Simulation summary

According to HSE, K2SbF5 (P21/c) has a calculated band gap of 5.96 eV.